Calculated properties

crystal & space group & system & method & remark & result \\
\hline
Cd$_{4}$Zn$_{4}$S$_{7}$Te & Pm & - & HSE06 & - & calculated largest gap near E$_{F}$ 1.345 eV; calculated HOMO-LUMO gap 1.345 eV \\
Cs$_{2}$CoS$_{2}$F & P-3m1 & neutral cobalt antisite on the sulfur site, 24-atom supercell, referenced to the pure elements & GGA-PBEsol & doubtful & E$_{f}$ 2.70 eV \\